First-principles data

Q: What does PBE+D3(BJ) give for Rb2SrBaBr6 (P21/c) (remark: doubtful: it includes the strain energy of another functional's geometry)?
A: The formation energy per atom is -2.24 eV per atom.

Task: estimate the PET-MAD-S 1.6+D3(BJ) (machine-learned potential) result for YScAl2N4 (Pmm2).
Answer: formation energy per atom -1.68 eV per atom

Task: estimate the PBE+D3(BJ) result for Ga2AsP (P21/m) (remark: doubtful: it includes the strain energy of another functional's geometry).
Answer: formation energy per atom -0.21 eV per atom

Q: What does DFT-PBE give for MnP-type nickel germanide?
A: The formation energy per atom is -0.31 eV per atom.